1. Y2CuSe in Cmcm: r2SCAN bulk modulus B 77 GPa
2. SnIn2Y in P4/mmm, #123: PBEsol bulk modulus B 64 GPa
3. Sr2Al7Ge in P4mm: r2SCAN bulk modulus B 58 GPa
4. Pd4Cr in I4/m, #87: r2SCAN bulk modulus B 171 GPa